rev-vdW-DF2 run on SnGeSe2 in Pmc21, 2D sheet, 2 layers thick finished: electron effective mass = 0.34 m_e
PET-OMAD-S (machine-learned potential) run on AuGaAl in I-4m2, neutral Al(Ga) center, 24-atom supercell at +4.5% equibiaxial strain parallel to (001), pure elements as reservoirs finished: formation energy = -0.3 eV
SevenNet-l3i5 (machine-learned potential) run on Cu2InAlO4 in C2/m finished: volume = 12 Å³/atom
GGA-PBE run on MgTiAgTl in F-43m, (110)-oriented surface, 12.0 Å thin film finished: surface energy = 0.8 J/m2
GGA-PBEsol run on NbWCN in P3m1, (11-20) surface, 4.4 Å film finished: surface energy = 3.6 J/m2
GGA-PBE run on ScCuOTe in Pmm2, neutral Cu(i) center, simulation box of 32 atoms finished: largest shift of a host atom = 0.604 Å
MACE-MPA-0 (machine-learned potential) run on SrHfCO in R3m, (11-20) surface, 6.9 Å film finished: surface energy = 1.0 J/m2
GGA-PBE run on WMoGe2Si2 in P4mm finished: density of states within about 0.2 eV of the Fermi level = 0.165 states/eV per atom, shear modulus (Hill average) = 157.2 GPa, Young's modulus (Hill average) = 369.1 GPa, elastic constant C11 = 359.1 GPa, elastic constant C12 = 109.8 GPa, elastic constant C13 = 89.07 GPa
MACE-MPA-0 (machine-learned potential) run on NbTi3O8 in P2/m, neutral V(O) center (site 3 of 4), pure-element reservoirs, 24-atom supercell finished: formation energy = 5.2 eV
GGA-PBEsol run on cesium tin(IV) iodide double perovskite finished: computed widest gap near the Fermi level = 1.911 eV, computed gap between filled and empty levels = 0.000 eV
GGA-PBEsol run on Be5Cd in R32 finished: density = 4.253 g/cm³, mean distance to the nearest neighbour = 2.332 Å, lattice constant a = 4.307 Å, lattice constant c = 11.48 Å, mean distance from Be to its 12 nearest neighbours = 2.438 Å, mean distance from Cd to its 12 nearest neighbours = 2.458 Å
GGA-PBEsol run on In (indium), slab model of the (110) surface, thickness of about 13 Å, with substitution of the outermost In by W finished: density of states within about 0.2 eV of the Fermi level = 1.141 states/eV per atom
HSE06@PBE run on InGaAlP3 in Cm, (010)-oriented surface, 4.0 Å thin film finished: electron affinity = 3.3 eV
RPBE run on Al3Ag in Pm-3m, (111) surface, 18.8 Å film (remark: doubtful) finished: density of states within about 0.2 eV of the Fermi level = 0.401 states/eV per atom
GGA-PBEsol run on LiZnPS4 in I-4 finished: formation energy = -0.7 eV/atom
GGA-PBEsol run on ZrWAl6 in C2/m, +1% biaxial strain in the (001) plane, {101} in the parent tetragonal cell finished: density of states within about 0.4 eV of the Fermi level = 0.330 states/eV per atom